According to r²SCAN, a Zn atom (bonded to 3 O and 1 H; to 4 O without the defect; 1.71 Å from the defect) at interstitial H (charge -1; as H on metal; nearest metals Zn at 1.6 Å, Zn at 1.7 Å, Zn at 2.5 Å, Zn at 2.9 Å and Zn at 3.1 Å) in amorphous InGaZnO4 of low density (5.53 g/cm³) (remark: not checked against measurements; a learned potential made the glass; usually not the lowest form at this charge; includes a lasting rearrangement of the glass; without the cell's charged background, about 0.2 eV higher per unit of positive charge; with the core hole its sign may differ) has a Zn 1s BE shift (initial state only) vs. mean Zn BE of the defect-free film of -0.02 eV and a Zn 1s binding energy shift in the initial-state approximation, relative to the same atom without the defect of 0.03 eV.